Computed values

When an isolated slab with 6 metal-atom layers built from bulk ferroelectric Pca21 HfO2 in the (010) orientation (polar axis c, with 2 HF taken up on each face per 26 Å² cell) is calculated with r²SCAN+rVV10 (remark: the same calculation in HSE06 missed its lab check; sensitive to the arrangement of H; the k-mesh can miss a band edge), the ionisation energy (from the bulk band edge, mean of both faces) is 7.88 eV.

When an isolated slab with 5 metal-atom layers built from bulk ferroelectric Pca21 Hf0.5Zr0.5O2 in the (111) orientation (polar axis c, Hf and Zr in alternate planes, 1×2 cell, with 3 × (F⁻ added on the positive face and O replaced by F on the negative face) per 91 Å² cell) is calculated with r²SCAN+rVV10 (remark: the same calculation in HSE06 missed its lab check; the k-mesh can miss a band edge), the ionisation energy (from the bulk band edge, polarization's positive face) is 7.23 eV and the ionisation energy (from the bulk band edge, polarization's negative face) is 6.64 eV.

When an isolated slab with 8 metal-atom layers built from bulk ferroelectric Pca21 ZrO2 in the (110) orientation (polar axis c, at +1.5% biaxial strain, bare) is calculated with one-shot HSE06 on r²SCAN+rVV10 orbitals and geometries (remark: not checked against measurements; the k-mesh can miss a band edge), the ionisation energy (mean of both faces) is 6.71 eV, the electron affinity (mean of both faces) is 1.46 eV and the computed band gap (counting any surface states) is 5.26 eV.